DFT results

Formula & Symmetry & Case & Theory & Remark & Result \\
\hline
Nb2MoWS6Se2 & P1 & - & SevenNet-0 (machine-learned potential) & doubtful: it includes the strain energy of another functional's geometry & energy of mixing from NbMoS3Se and NbWS3Se in the Cm structure 0.516 meV/atom \\
CuNiSiSr & R3m & (11-20) slab, thickness t = 6.1 Å & LDA & - & density of states within about 0.2 eV of the Fermi level 0.778 states/eV per atom \\